At the r²SCAN level, Sr21Ti9O40 in P1, no. 1 shows a volume of 14.0 Å³ per atom. At the r²SCAN level, Sc6PtCu26Al3 (100) in P-4m2, no. 115 shows a surface energy of 1.70 J/m².